When a free-standing 2D crystal of ordered W₀.₇₅Mo₀.₂₅S₂ (uniaxial strain εyy = -2%, y in-plane and ⊥ shortest lattice vector) is calculated with DFT-PBEsol, the strain energy is 5.587 meV per atom and the uniaxial membrane stress (negative in compression) is -3.055 N/m.

When TiW3 (space group P2/m) (+1.5% uniaxial strain along [001], other dimensions held) is calculated with EAM (force field), the strain energy is 4.322 meV per atom and the uniaxial tensile stress (negative in compression) is 5.579 GPa.

When Na₂O₅Si₂ (space group Ccc2, #37) (+1% equibiaxial strain in (001), other strain components zero) is calculated with DFT-r2SCAN, the strain energy is 1.454 meV per atom and the half-trace of the in-plane stress tensor (compression negative) is 1.825 GPa.

When PbSSeSn (space group Amm2, #38) (-3% axial strain in the [100] direction) is calculated with rev-vdW-DF2, the strain energy is 4.199 meV per atom and the uniaxial tensile stress (negative in compression) is -1.678 GPa.

When AlGaO₆Zn₃ (space group R3m, #160) (-1.5% axial strain in the [0001] direction) is calculated with SevenNet-0 (machine-learned potential), the strain energy is 1.725 meV per atom and the uniaxial tensile stress (negative in compression) is -3.246 GPa.

We ran PET-OMat-S (machine-learned potential) on ordered Cd₀.₂₅Hg₀.₂₅Zn₀.₅Te (space group I4̄, #82) (+1.5% axial strain in the [110] direction) and found that its strain energy is 1.143 meV per atom and its uniaxial tensile stress (negative in compression) is 0.731 GPa.

When a sheet of TiSTe (+2% uniaxial strain along a shortest lattice vector) is calculated with r2SCAN+SOC, the strain energy is 2.700 meV per atom and the uniaxial membrane stress (negative in compression) is 1.183 N/m.

When ScAlN2 (space group P4/mmm) (-2% biaxial strain in the (001) plane) is calculated with DFT-PBE, the strain energy is 11.84 meV per atom and the half-trace of the in-plane stress tensor (compression negative) is -9.585 GPa.